Calculated properties

Crystal & Space group & System & Theory & Remark & Result \\
\hline
BiSbTe$_{3}$ & #10 & substitutional Zr on the Bi site (Zr$_{\mathrm{Bi}}$), ordered phase of the alloy & HSE06 & - & distance from the Zr atom to its nearest neighbour, Te (charge +1) 2.92 Å; displacement of the Zr atom from the lattice site (charge +1) 0.22 Å \\
Co solute at the bcc W Σ7 (321)[$\bar{1}$11] STGB & - & substitutional solute on the W site, 5.32 atoms nm⁻² & LDA & the solute changed the boundary's structure; the functionals differ on the solute's moment & magnetic moment of the Co solute 0.00 μB \\
bare Ru(0001) & - & reaction MoF6 → MoF5* + F*, 1.01 nm² cell, gas at 10 Pa & transition-state theory on rev-vdW-DF2//r2SCAN+rVV10 & this method missed its lab check on sticking probabilities & log10 of the net rate per site in s⁻¹, ignoring competing reactions (150 °C) 4.2; log10 of the net rate per site in s⁻¹, ignoring competing reactions (250 °C) 4.2; log10 of the net rate per site in s⁻¹, ignoring competing reactions (350 °C) 3.0; log10 of the net rate per site in s⁻¹, ignoring competing reactions (450 °C) 0.8 \\
La$_{6}$Pd$_{13}$Zn$_{4}$ & #229 & crystal structure from r2SCAN & r2SCAN with spin–orbit coupling & - & ballistic conductance per area (across the (001) plane) 0.261 ×10¹⁵ S/m²; ballistic conductance per area (across the (110) plane) 0.265 ×10¹⁵ S/m²; ballistic conductance per area (across the (111) plane) 0.269 ×10¹⁵ S/m² \\
low-density amorphous structure of InGaZnO$_{4}$ at 5.53 grams per cubic centimetre & - & In atom (bonded to 5 O; 3.38 Å from the defect) at interstitial H (charge -1; as a hydroxyl; nearest metals Zn at 2.4 Å, Ga at 2.5 Å, In at 2.5 Å, In at 2.8 Å and Ga at 3.2 Å) & LAK on r2SCAN geometries & such values missed their lab check, which had only other elements; a learned potential made the glass; metals trap two of the electrons, and in HSE06 such forms are almost never as stable as charge +1; includes a lasting rearrangement of the glass & quadrupole coupling C_Q of ¹¹⁵In 260 MHz \\
Rh & Fm-3m & Ga on Rh's site & PBEsol & this method missed its lab check & isotropic principal value of the elastic dipole (positive if it expands the crystal) 0.6 eV \\
the gas-phase reaction P(SiMe3)3 → P(SiMe3)2 + SiMe3 & - & - & PBE0-D3(BJ) & - & bond dissociation enthalpy at 298 K 324.6 kJ/mol; reaction entropy at 298 K and 1 bar 212 J/(mol K) \\
GeAsSe & Pnna & interstitial W & r2SCAN+rVV10 & this charge state isn't settled & distance from the W atom to its nearest neighbour, Se (charge +4) 2.41 Å; distance from the W atom to its nearest neighbour, As (charge +2) 2.35 Å; distance from the W atom to its nearest neighbour, As (charge +1) 2.38 Å; distance from the W atom to its nearest neighbour, Ge (charge 0) 2.46 Å; distance from the W atom to its nearest neighbour, Se (charge -1) 2.27 Å; distance from the W atom to its nearest neighbour, Se (charge -2) 2.29 Å \\
acid hydrolysis of the Si–Br bond in SiH$_{2}$(SiH$_{3}$)–Br (a cluster model of halogen-etched silicon) by H$_{3}$O⁺ in aqueous solution & - & 3 additional explicit water molecules, 1 M etchant, associative mechanism & ωB97M-V/C-PCM//B3LYP-D4 & this method missed its lab check; probably too high, as the hydronium must stay beside the bond & Gibbs energy of the reactant complex relative to the separated reactants (25 °C) 43.2 kJ/mol; Gibbs energy of the intermediate relative to the separated reactants (adduct, 25 °C) 57.8 kJ/mol; Gibbs energy of the second transition state relative to the separated reactants (Si-Br breaks and H transfer, 25 °C) 66.5 kJ/mol; Gibbs energy of the product complex relative to the separated reactants (25 °C) 64.0 kJ/mol \\
S adatom on clean Co(0001) & - & surface concentration 1.19E14 cm-2 & vdW-DF2 & - & shortest bond from adsorbate S to surface Co 2.24 Å \\
clean Cu(111) & - & reaction Mo(NtBu)2(NMe2)2 → Mo(NtBu)2(NMe2)* + NMe2* (Mo(NtBu)2(NMe2)2 = bis(tert-butylimido)bis(dimethylamido)molybdenum), cell footprint 1.48 nm², gas pressure set to 10 Pa & transition-state theory on optB88-vdW//r2SCAN+rVV10 & r2SCAN+rVV10 missed its lab check on sticking probabilities & Arrhenius activation energy of the reaction from the adsorbed state (250 °C) 0.75 eV; log10 of the rate constant of the reaction from the adsorbed state in s⁻¹ (250 °C) 6.5; log10 of the reverse rate constant in s⁻¹ (250 °C) 1.0; log10 of the forward rate per site in s⁻¹, ignoring the reverse reaction (250 °C) 1.2 \\
tetragonal P42/nmc phase of HfO$_{2}$ with Y on 6.25% of the cation sublattice, 1.56% of O sites vacant for charge compensation and a further 1.56% vacant without compensation & - & σ = 0, single SQS configuration, Hf$_{30}$Y$_{2}$O$_{62}$ & r2SCAN & the same calculation in r2SCAN+rVV10 missed its lab check; the tetragonal cell is distorted, and is tetragonal only on average & mean static permittivity (at fixed strain) 30.6; lowest principal static permittivity (at fixed strain) 20.8; middle principal static permittivity (at fixed strain) 31.4; highest principal static permittivity (at fixed strain) 39.6 \\
fault with slip vector ½ × 1/6[11$\bar{2}$] on (111) in a random fcc Cu$_{0.917}$Ge$_{0.083}$ alloy & - & before any segregation & RPBE on r2SCAN geometries & not checked against measurements & generalized stacking fault energy 117 mJ/m² \\
monoclinic HfO2 & P21/c & Al on Hf's site, charge +1, no free-carrier scattering, averaged over directions & r2SCAN + T-matrix and Boltzmann transport & this method missed its lab check on dopants that give free carriers; the defect's scattering is probably a little low; the host's anharmonic force constants fit less well than usual & lattice thermal conductivity at 300 K (1e17 defects/cm³) 13.0 W/(m K); lattice thermal conductivity at 300 K (1e18 defects/cm³) 13.0 W/(m K); lattice thermal conductivity at 300 K (1e19 defects/cm³) 12.3 W/(m K); lattice thermal conductivity at 300 K (1e20 defects/cm³) 9.21 W/(m K); lattice thermal conductivity at 300 K (1e21 defects/cm³) 4.32 W/(m K) \\
gas-phase reaction AlMeCl2(PMe3) → AlMeCl2 + PMe3 & - & - & a collision-limit estimate on ωB97M-V//PBE0-D3(BJ) & not checked against measurements & log10 of an upper bound on the high-pressure rate constant in s⁻¹ (200 °C) 4.8; log10 of an upper bound on the high-pressure rate constant in s⁻¹ (300 °C) 7.1; log10 of an upper bound on the high-pressure rate constant in s⁻¹ (400 °C) 8.8 \\
gaseous CoCp(OH2) & - & name: aqua(cyclopentadienyl)cobalt & ωB97M-V//ωB97X-D3(BJ) & - & Co 3d share of the extra electron's orbital in the rearranged anion 88 %; C 2p share of the extra electron's orbital in the rearranged anion 5 %; root-mean-square radius of the extra electron's orbital in the rearranged anion 1.0 Å \\
α-cristobalite SiO$_{2}$(101) slab bearing 4.9 single silanols (≡Si-OH) per square nanometer of surface & - & band of the Hf-Cl stretch of Cl bonded to Hf (the higher in wavenumber of 2 such; one mode per cell) at the reacting site after the step O-HfCl3* + N2H4 → O-HfCl2(NHNH2)* + HCl (earlier: HfCl4 binds at O-H and loses Cl as HCl), 1.6 nm² supercell & PBEsol & the product may have lower forms & mean length of the stretching bonds 2.343 Å \\
TiSi$_{2}$(001) (Strukturbericht C54, clean surface) & - & Al atom (bonded to O and 2 C, and to Si and 2 Ti of the surface) of intact adsorbed AlMe2(OiPr), areal coverage of 0.64 per square nanometer & r2SCAN on r2SCAN+rVV10 geometries & the thin slab distorts; the surface is metastable, as it has a lower form; a bond of the surface opens & Bader charge of Al (ground state) 2.19 e; Bader charge of Al (with the core hole, counting its charge) 1.61 e; adsorbate's gain of Bader electrons with the core hole (which overstates the charge transfer) 1.25 \\
gallium arsenide & #216 & one-dimensional strain normal to (111), laterally clamped & r2SCAN & - & true tensile stress (at 1.2% tensile strain) 1.78 GPa; true tensile stress (at 3% tensile strain) 4.25 GPa; true tensile stress (at 6% tensile strain) 7.79 GPa; true tensile stress (at 9% tensile strain) 10.5 GPa; true tensile stress (at 12% tensile strain) 12.3 GPa \\
bulk InF3 & R-3c & etch reaction InF3(s) + PMe3(g) → InF3(PMe3)(g) & ωB97M-V//r2SCAN+rVV10 & only r2SCAN+rVV10 has a lab check's verdict & overall reaction energy per atom removed 1.87 eV \\
bare NiAl (110) substrate & - & surface Ni atom (bonded to 6 Al and 3 Ni, and to C of the adsorbate; level with the adsorbate-free surface's top heavy atom; one of 2 alike) beside reacted CF2 (split into CF (on Al and Ni) and F (on Al)), areal coverage of 1.08 per square nanometer & RPBE ΔSCF on r2SCAN+rVV10 geometries & its lab check passed, but had no case like this; other products may be lower & core-level Ni 2p3/2 binding energy (from the Fermi level, calibrated to one measured line) 852.82 eV; core-level Ni 2p3/2 binding-energy shift (relative to the substrate's own line) -0.05 eV \\
W(110)/a-SiO$_{2}$/W(110) stack with 1.8 extra O atoms per nm² & - & W atom (bonded to 3 O at 2.17 to 2.25 Å and 8 W at 2.71 to 3.22 Å; in the electrode's outer plane) in a stack & PBEsol ΔSCF on r2SCAN geometries & atoms' shifts narrowly missed their lab check; one small model of the interface; the stack has a lower, rebuilt form & core-level W 4f7/2 binding energy (from the Fermi level, calibrated to one measured line) 31.74 eV; core-level W 4f binding-energy shift (relative to the mean line inside the electrode) 0.59 eV; initial-state part of the W 4f shift (relative to the mean line inside the electrode) 0.74 eV; final-state (screening) part of the W 4f shift (relative to the mean line inside the electrode) -0.15 eV \\
beta-gallium oxide & - & Ti–O complex (Ti$_{\mathrm{Ga}}$–O$_{\mathrm{i}}$), charge +1, at a 6-fold site of Ga and a 3-fold site of O, C1 symmetry, local vibrational mode: the only one, mainly a stretch of O-O & RPBE at r2SCAN's lattice & its lab check passed, but had no case like this & harmonic wavenumber 814 cm-1 \\
C15 LaOs$_{2}$ & #227 & crystal structure from r2SCAN & LAK + Boltzmann transport with a constant relaxation time & the same calculation in r2SCAN missed its lab check on Hall coefficients for a constant mean free path & ordinary weak-field Hall coefficient at 295 K (negative if electron-like) 1.40 ×10⁻¹⁰ m³/C \\